First-principles data

At the HSE06 level, a (100) slab of Rb2NbO3F [I4mm, #107] (10.0 Å film) shows a conduction band minimum below the vacuum level of 2.54 eV.
According to rVV10, neutral antisite Pd on the Te sublattice (site 3 of 3) in PdTa2Te6 [C2/m, #12] (27-atom cell) has a DOS near E_F (about ±0.4 eV) of 0.371 states/eV per atom.
At the r2SCAN+D3(BJ) level, In3GaSe3S [Pmc2_1, #26] shows a formation energy of -0.68 eV atom⁻¹.
At the PET-OMat-S+D3(BJ) (machine-learned potential) level, CaMgGe [P4/nmm, #129] shows a V/N of 22.9 Å3/atom.
According to PBEsol, a (101)-cut slab of Mg3RhAg2 (about 9 Å thick (on the ordered crystal's own axes), with Cd for the outermost Ag) has an E_vac − E_F of 3.66 eV.
According to r²SCAN, neutral antisite Ta on the Mo sublattice in TaMo2 [I4/mmm, #139] (27-atom cell) has a DOS near E_F (about ±0.4 eV) of 0.485 states/eV per atom.
At the r2SCAN+D3(BJ)-ATM level, a neutral vacancy on the La sublattice (site 2 of 2) in LaZnAl [Imm2, #44] (24-atom cell, from the pure elements) shows an E_form of 3.09 eV.
According to r²SCAN, ZrAuAl2 [Cmcm, #63] has a lattice constant a of 4.106 angstrom, a unit cell dimension b of 10.28 angstrom, a lattice constant c of 6.730 angstrom, a density of 7.998 g/cm3, an average nearest-neighbour interatomic distance of 2.687 angstrom and a minimum nearest-neighbour distance of 2.594 angstrom.
According to r²SCAN, Zn substituting for Fe in SrAcFeO4 [I4mm] (1 in 5) has a lattice constant a of 3.864 angstrom, a lattice constant c of 13.22 angstrom, an average distance from the impurity site to the 4 nearest atoms of 2.007 angstrom and a per-atom volume change ΔV/V_0 of -0.330 %.
At the r2SCAN+rVV10 level, Ni-site Co (next to 11 Ni and 1 P) in Ni8P [I4/mmm, #139] (1 in 24) shows a DOS near E_F (about ±0.4 eV) of 0.966 states/eV per atom, a spin polarization near the Fermi level of -53.97 %, a net spin magnetic moment per cell of 13.57 μB and a max. atomic spin moment m_s of 1.913 μB.
According to optPBE-vdW, a (100) slab of HfRh2Al5 [I4/mmm, #139] (4.1 Å film) has an E_vac − E_F of 4.46 eV.
According to HISS, Cd5STe4 [Imm2, #44] has a calculated electronic band gap of 1.67 eV.
According to PBEsol, Pt3Cu4Pb [P-1, #2] has a DOS near E_F (about ±0.4 eV) of 0.357 states/eV per atom.
At the PBEsol level, W2B3 [Imm2, #44] (remark: without LO-TO splitting) shows a highest optical phonon frequency at Γ of 828 cm-1.
According to r2SCAN+rVV10, a neutral vacancy on the Ca sublattice in CaTlTeI [R3m, #160] (28-atom cell, from the pure elements) has an E_form of 5.60 eV.
According to LDA, the (110) surface of CsPdBr3 [C2/c] (12.7 Å film) has a conduction band minimum below the vacuum level of 4.29 eV.
According to PBEsol+DMFT, RhGeO4 [Cmmm, #65] has a maximum dynamically screened moment of a d shell in the paramagnetic state of 0.427 μB, a largest instantaneous d-electron local moment of 1.358 μB and a mass enhancement m*/m of 1.617.
According to r²SCAN, Cu-site Au in stannite Cu2CdGeTe4 (10% Au) has a lattice constant a of 6.203 angstrom, a lattice constant c of 12.03 angstrom, an average distance from the impurity site to the 4 nearest atoms of 2.718 angstrom and a per-atom volume change ΔV/V_0 of 0.974 %.
At the PBEsol+SOC level, a (100) slab of BaCuGe3 [I4mm, #107] (9.0 Å film) (remark: doubtful: it includes the strain energy of another functional's geometry) shows a surface energy γ of 0.74 J m-2.
According to HSE06, a neutral vanadium self-interstitial in Zr3Ti3V4Si6 [Amm2, #38] (32-atom cell) has a DOS near E_F (about ±0.4 eV) of 0.394 states/eV per atom.
At the PBEsol level, HgAlGaTe2Se2 [P1] shows a V/N of 28.5 Å3/atom.
At the PBEsol level, a neutral vacancy on the S sublattice in Mg4STe3 [Pmm2, #25] (32-atom cell, from the pure elements) shows an E_form of 4.14 eV.
At the PBEsol level, a (010) slab of HgZnS2 [Pmc2_1, #26] (13.8 Å film) shows a surface energy γ of 0.26 J m-2.
At the HSE06 level, TiAg2Ga [P4/mmm, #123] shows a V/N of 17.2 Å3/atom.